Computed values

compound	space group	system	method	remark	result
cubic perovskite MoBaO$_{3}$	-	Te$_{Mo}$ center, Te doping level: 25%	DFT (PBEsol)	doubtful: the cell's symmetry or starting geometry may have kept it from a lower structure	DOS near E$_{F}$ (about ±0.4 eV) 0.346 states/eV per atom
Al$_{5}$Co$_{2}$RhRu$_{2}$	P1, triclinic	Ni$_{Co}$ center (14-fold site), 1-in-6 replacement	HSE06 hybrid DFT	-	substitution energy E$_{sub}$ -0.8 eV